SrMo2O4(AsO4)2 (P21/c) was studied in hybrid DFT (HSE06), where its calculated energy band gap equals 4.3 eV.
Within r2SCAN+U, Nd4NiMn3O12 (P-1) is found to have a ΔHf of -2.9 eV per atom.
Pr2FeRuSi2 (P-4m2) was studied in DFT (r2SCAN) (remark: 4f moments left out), where its net spin moment equals 0.0 Bohr magnetons per atom.
Within DFT (r2SCAN), MgZr2In5 (P4/mmm) is found to have a net spin moment of 0.0 Bohr magnetons per atom.
Within r2SCAN+rVV10, a (11-22) slab of MgGa5 (P6/mmm) (remark: perhaps lowered by a distortion) is found to have a surface formation energy of 0.3 J/m2.
Within RPBE, a (10-1) slab of Ni5O6 (C2/m) is found to have a RPBE adsorption energy of H of -0.69 eV, an adsorption energy of CH3 calculated with the RPBE functional of 0.79 eV and a DFT-RPBE adsorption energy of atomic hydrogen minus that of CH3 of -1.48 eV.
Within DFT (r2SCAN), neutral V_N in NdTa2N4 (Pnma) (remark: 4f moments left out) is found to have a total magnetic moment change ΔM upon vacancy formation of 0.00 μB.
Within r2SCAN+rVV10, La3Bi2Se (P-3m1) is found to have a ΔHf of -1.6 eV per atom.
Te on I's site in Cs2Sn2ICl5 (Amm2) was studied in r2SCAN+rVV10, against HSE06's band edges, where its EA − EV equals 0.00 eV and its distance of the deepest charge transition level from the closer band edge equals 0.00 eV.
Within r2SCAN+rVV10, CuAlGeSe4 (I-4) is found to have a shear modulus G of 29 GPa and an elastic modulus (E) of 73 GPa.
Within r2SCAN+rVV10, ReB26N27 (Cm) is found to have a net spin moment of 0.0 Bohr magnetons per atom.
Within r2SCAN+rVV10, K5CuO2S (P4/mmm) is found to have an elongation of the Wulff polyhedron of 1.29, a flatness of the Wulff polyhedron of 1, an area fraction of the dominant facet family in the Wulff shape of 59 %, a Wulff-averaged surface energy of 0.39 J/m2, a formation energy of a 5-nanometer particle of -1.149 eV per atom and a degree of sphericity of the equilibrium crystal habit of 0.888.